- SrGaBi (No. 62): MACE-MPA-0 (machine-learned potential) bulk modulus K 32 GPa
- Cu3IrIn8 (No. 221): HSE06 bulk modulus K 71 GPa
- SrCaY4O8 (No. 38): PBEsol bulk modulus K 128 GPa
- Li6Ac2AsP3 (No. 8): PBEsol bulk modulus K 55 GPa
- AgTaSe3 (No. 63): PET-OMAD-S (machine-learned potential) bulk modulus K 79 GPa
- VFeCo4B8 (No. 12): PET-OMat-S (machine-learned potential) bulk modulus K 285 GPa
- NbRu2Fe (No. 123): PBEsol bulk modulus K 243 GPa
- Cd6TeS4Se (No. 8): Stillinger-Weber (force field) bulk modulus K 56 GPa